First-principles data

Q: What does DFT-r2SCAN give for Si (space group Fd-3m) (in biaxial tension in (100), equal strains in the plane, free along its normal)?
A: The strain energy (at 12% biaxial strain) is 261.1 meV/atom, the strain energy (at 14% biaxial strain) is 338.0 meV/atom, the strain energy (at 16% biaxial strain) is 418.6 meV/atom, the strain energy (at 18% biaxial strain) is 500.1 meV/atom, the strain energy (at 18.5% biaxial strain) is 521.1 meV/atom and the strain energy (at 19% biaxial strain) is 540.1 meV/atom.

Task: estimate the r²SCAN-D4//ωB97X-D3(BJ) result for HfCl(OH)2⁻ formation by electron attachment to gas-phase HfCl2(OH)2 with loss of a neutral chlorine atom (remark: not checked against measurements).
Answer: thermochemical threshold energy at 0 K 4.69 eV

Q: What does PBEsol on r²SCAN+rVV10 geometries give for a T-phase (P4mm) PbTiO3 (001) layer between two grounded Pt (001) contacts (17 cation planes thick, ending in PbO, fcc Pt strained to fit the film, abrupt single-domain model, with Ca in place of all the outermost cations at its top interface) (remark: not checked against measurements; carriers spilled into the film in r2SCAN+rVV10, so barriers and fields reflect a pinned band edge, not the interface; such voltages were far off in lab checks, mostly with the wrong sign)?
A: The built-in voltage (top electron barrier minus bottom, at zero displacement field) is -0.57 V.

Task: estimate the DFT-HSE06 result for W-site Zn in 2H-tungsten disulfide (μi = μi(pure element) for every species) (remark: a hybrid suits this metal reservoir poorly; not checked against measurements).
Answer: formation energy with Fermi level at valence band top (charge 0) 5.42 eV

Q: What does DFT-r2SCAN give for the recoil ejection of Cl from the surface of initially clean Cu(111) with 6.1 Cl atoms added per nm² (momentum imparted along the outward normal to the topmost atom, Cl, held to the surface by 3 Cl-Cu bonds, 0.66 nm² surface cell at 0 K) (remark: this method missed its lab check on differences between elements' cohesive energies)?
A: The frozen-atom removal energy (to take neutral Cl far away with every atom frozen) is 3.48 eV.

Q: What does rev-vdW-DF2//r²SCAN+rVV10 give for the reaction O-H* + O-MoCl4* → (O)2MoCl3* + HCl (later ligand exchange; following O-H* + MoCl5 → O-MoCl4* + HCl; the grafted Mo is bonded to one O and one OH of the surface) on a-SiO2 surface, OH coverage 4.1 nm⁻² (surface supercell of 1.45 nm²) (remark: r2SCAN+rVV10 missed its lab check on barriers; a higher saddle may lie on the way; one patch of a glass that a learned potential made)?
A: The activation barrier is 0.53 eV, the reverse barrier (from the adsorbed products) is 0.01 eV and the overall barrier (largest rise from any state to a later one, desorption included) is 0.89 eV.

Q: What does LAK ΔSCF on r²SCAN geometries give for a Zn atom (neighbours O at 1.96, 1.99 and 2.02 Å; H at 1.70 Å; nearest metal Zn at 2.80 Å; 1.7 Å from the defect) at interstitial H (charge -1; as H on metal; nearest metals Zn at 1.7 Å, Zn at 1.8 Å, Zn at 2.6 Å, Zn at 3.3 Å and Zn at 3.3 Å) in a-Ga-Zn-O (cation ratio Ga:Zn = 1:5) (remark: not checked against measurements; a learned potential made the glass; usually not the lowest form at this charge; without the cell's charged background, about 0.2 eV higher per unit of positive charge)?
A: The core-level Zn 2p binding-energy shift (relative to its element's mean in the defect-free film) is 0.14 eV.

Task: estimate the PBE0-D3(BJ) on r²SCAN+rVV10 geometries result for the reaction Ti-O + NH3 → Ti-NH2 + H-O of one molecule with one Ti-O bond in a-TiO2 (site-averaged over 3 representative bonds) (remark: the same calculation in r2SCAN+rVV10 missed its lab check on reaction energies; a learned potential made the glass; the search is unsure in glasses with a metal; at some sites the attacked bond doesn't fully break).
Answer: reaction energy (from the free gas and the empty glass, negative if favourable) 1.25 eV